## ZrAl3-type InPd₃, +1.5% uniaxial strain along [001]
r²SCAN results
average strain perpendicular to the loading direction: -0.638 %